Simulation summary

Compound, Symmetry, Case, Theory, Remark, Net spin on the atom (in its Voronoi cell) [electrons]
monoclinic hafnium oxide, -, "complex of N at an interstitial site and N at an interstitial site, charge +1, spin 1/2, about C1 symmetry, nucleus: Hf with 7 O at 2.08 to 2.30 Å and 1 N at 2.39 Å, 3.27 Å from the atom with the most spin", PBEsol on HSE06 geometries, this charge is never the stable one, 0.023
4H-silicon carbide, -, "substitutional W on the Si site, 4H polytype, charge 0, spin 1, on the quasi-cubic site of Si, about C3v symmetry, nucleus: C with 4 Si at 1.88 to 1.89 Å, 4.34 Å from the atom with the most spin, mean of 6 alike", r2SCAN on HSE06 geometries, -, 0.005
Si (silicon), -, "complex of Fe at an interstitial site and In on a lattice site, charge +1, spin 2, about Cs symmetry, nucleus: Si with 4 Si at 2.36 to 2.41 Å and 1 Fe at 2.83 Å, 2.83 Å from the atom with the most spin", DD-PBE0 on HSE06 geometries, -, 0.015
β-silicon nitride, -, "complex of O at an interstitial site and O at an interstitial site, charge -1, spin 1/2, about C1 symmetry, nucleus: Si with 1 O at 1.59 Å and 3 N at 1.69 to 1.71 Å, 1.71 Å from the atom with the most spin", DD-PBE0 on HSE06 geometries, -, -0.001
alpha-quartz silica, #154, "substitutional Y on the Si site, charge 0, spin 1/2, about C1 symmetry, nucleus: Si with 4 O at 1.60 to 1.61 Å, 3.53 Å from the atom with the most spin", PBEsol on HSE06 geometries, -, 0.000
zinc-blende SiGe, F-43m, "C on Si's site next to a vacancy of Si, an ordered alloy, charge -1, spin 1/2, about Cs symmetry, nucleus: Ge with 3 Si at 2.42 to 2.45 Å, 3.38 Å from the atom with the most spin", r2SCAN on HSE06 geometries, the ground state is unsure; may be spin-contaminated, 0.088